Computed values

Al_Ta substitutional defect at the (11-22) twin boundary in WC-type TaN, solute concentration at the boundary of 1 atom/0.84 nm² by r2SCAN (remark: not checked against measurements; may not be fully relaxed; the host has moments that may be an artifact) => change in ideal work of separation per segregant atom, Rice-Wang thermodynamic model, segregant at its most favourable site on either fracture surface (negative if embrittling) -1.19 eV, change in ideal work of separation per area, solute in its most stable free-surface site on either side -0.23 J m⁻², free-surface segregation energy ΔE_seg^FS in TaN, relative to the solute on a substitutional bulk site, for the most stable site on either fracture surface (negative = segregation favored) -2.91 eV
MoN (Pnma), substitutional Ca impurity at the Mo site, chemical potentials bounded by the elemental phases or spontaneous vacancy formation, competing compounds not considered by r2SCAN (remark: not checked against measurements; the perfect host can distort, which makes this less sure) => defect formation energy of dissolved Ca, Mo-rich chemical potentials, bulk Ca reference -0.07 eV, defect formation energy of dissolved Ca, N-rich chemical potentials, bulk Ca reference -1.10 eV
aqueous half-reaction [Ni(H2O2)(O2)(H2O)4]⁺ + e⁻ ⇌ [Ni(HO2)2(H2O)4], ligand, in any protonation state: peroxide by ωB97M-V/SMD//B3LYP-D4 with 12 explicit outer waters (remark: the method's mean absolute error on like measurements is 0.19 V; a ligand is largely a radical, so the oxidation state is only formal) => standard reduction potential vs. SHE 0.61 V
reaction Si2H6* → SiH3SiH2* + H* on Si-terminated tetragonal WSi2(112) precovered with 4.0 N(CH3)2 per nm², in-plane cell area 1.24 nm² by RPBE//rev-vdW-DF2 (remark: the reactant is unbound in this method, so this means little) => activation barrier relative to the adsorbed reactant 1.36 eV
Cl diffusion along the Σ7 (111) twist grain boundary in fcc Cu by RPBE (remark: the same calculation in r2SCAN missed its lab check) => Cl_Cu–V_Cu pair migration barrier along [3-2-1] 1.12 eV, Cl_Cu–V_Cu pair migration barrier along [14-5] 1.12 eV, Em(Cl_i) along [3-2-1], interstitial or interstitialcy 0.49 eV, Em(Cl_i) along [14-5], interstitial or interstitialcy 0.49 eV
second transition state in the aqueous cleavage of the Si-H bond of SiH(SiH3)F-H (a cluster model of silicon) by F⁻, 3 further explicit waters, etchant at 1 mol/L, associative path; at this point: Si-H breaks and H transfer by ωB97M-V/SMD//B3LYP-D4 => Wiberg bond order between the central Si and the leaving H 0.18, q_IAO(central Si) 1.25 e, IAO charge on the leaving H -0.25 e
Co (Fm-3m), substitutional-interstitial Mn-N pair (Mn on the Co site), supercell size: 108 sites by r2SCAN (remark: not checked against measurements; r2SCAN overstates cobalt's moment; the functionals find different magnetic states; only an order of magnitude, with no vibrational entropy) => equilibrium log₁₀[c_pair/(c1 c2)] in dilute solution at 100 °C (c1 and c2 for unpaired atoms, all concentrations per host atom) 5.2, equilibrium log₁₀[c_pair/(c1 c2)] in dilute solution at 400 °C (c1 and c2 for unpaired atoms, all concentrations per host atom) 3.2
a shorted capacitor of wurtzite Al0.67Sc0.33N (0001) between Mo(110) electrodes, 8 cation planes thick, ordered alloy with zigzag chains of the rarer cation, bcc Mo strained to fit the film, abrupt single-domain model, with Sc in place of all the outermost cations at its top interface by LDA on r²SCAN+rVV10 geometries (remark: not checked against measurements; carriers spilled into the film in r2SCAN+rVV10, so barriers and fields reflect a pinned band edge, not the interface; such voltages were far off in lab checks, mostly with the wrong sign) => built-in potential difference at zero D field (electron SBH, top minus bottom) -0.28 V
an O vacancy holding one H in amorphous In-Nb oxide (In:Nb = 5:1) by r2SCAN (remark: a learned potential made the glass; not checked against measurements) => standard deviation over sites of the lowest single-hop barrier, charge +1, from H on metal to a hydroxyl 0.91 eV, SD over sites of the lowest one-hop barrier, H moving among the metal atoms, q = +1 0.62 eV
amorphous In2O3, O atom (bonded to 4 In; to 3 In without the defect; 2.81 Å from the defect) at two interstitial H from a split H2 (charge 0; as one H on metal and a hydroxyl; the metals nearest to either H are In at 1.7 Å, In at 2.7 Å, In at 2.8 Å, In at 2.9 Å and In at 3.2 Å) by r2SCAN (remark: such values missed their lab check; a learned potential made the glass; includes a lasting rearrangement of the glass; the sign means little, as η is near 1) => NQCC C_Q for ¹⁷O 2.95 MHz, EFG tensor asymmetry 0.92
rock salt PbSe (Fm-3m), B interstitial, using elemental reference phases for the atomic chemical potentials by HSE06 (remark: a lower state may be missing; not checked against measurements) => defect formation energy at mid-gap 2.42 eV, most stable charge state with the Fermi level at midgap 3 e, E_f(q = +3, EF = E_VBM) 1.34 eV, E_f(q = +1, EF = E_VBM) 2.65 eV
amorphous gallium zinc oxide with an atomic Ga:Zn ratio of 1:1, O atom (bonded to 4 Zn; 3.50 Å from the defect) at interstitial H (charge -1; as a hydroxyl; nearest metals Zn at 2.6 Å, Ga at 2.6 Å, Zn at 2.7 Å, Zn at 2.8 Å and Ga at 2.9 Å) by LAK on r²SCAN geometries (remark: such values missed their lab check; a learned potential made the glass; metals trap two of the electrons) => NQCC C_Q for ¹⁷O -0.61 MHz
the reaction HI* → H* + I* on Ru(0001) precovered with 2.0 CH2CHCHCH2 per nm², 1.02 nm² cell by optB88-vdW//rev-vdW-DF2 (remark: not checked against measurements) => energy of reaction with all species adsorbed separately -2.42 eV
reaction Co(Me-amd)2* → Co(CH3NC(CH3)NCH2)(Me-amd)* + H* on Co/Si-terminated CoSi(100) precovered with 2.6 Me-amd per nm², 1.56 nm² cell, Me-amd: N,N'-dimethylacetamidinate by harmonic transition-state theory on RPBE//rev-vdW-DF2 (remark: the surface itself rearranges; the layer rearranges into a higher form than its reference, and a lower one may exist; any barrier to entering the layer is left out; may be too fast, as any rise to the separated fragments isn't counted) => log10 of the reactive sticking coefficient at 300 °C, neglecting site blocking by the layer -50.0
InGaZnO4 (amorphous, quench rate = 3 K/ps), Zn atom (bonded to 4 O at 1.96 to 2.12 Å), pristine structure from quench run 6 by r²SCAN with semicore states (remark: such values missed their lab check; a learned potential made the glass) => C_Q(⁶⁷Zn) -21.4 MHz
monoclinic β-Ga2O3 (C2/m) with 8.33% of the Ga atoms replaced by V (3.2×10²¹ cm⁻³), neutral dopant in a periodic supercell, site coordinated by 6 O, undoped r2SCAN lattice parameters, without SOC by LAK on r²SCAN geometries (remark: not checked against measurements) => conduction band velocity renormalization v/v_undoped at the nominal Fermi level for one electron per dopant (corrected for Brillouin-zone folding) 0.81, spectral weight retained by the unfolded CB at the energy that one electron per dopant would fill it to 79 %, V-derived fraction of the conduction band (CB) at the nominal Fermi level for one electron per impurity 14 %, pre-doping CB weight on the replaced atom at EF for 1 e⁻ per dopant 4.0 %